| Compound | Symmetry | Case | Theory | Remark | Energy relative to the unstrained cell [meV/atom] |
|---|---|---|---|---|---|
| Y3CdAlS7 | P63 | +1.5% biaxial strain in the (0001) plane | PW91 | doubtful: it includes the strain energy of another functional's geometry | -2.763 |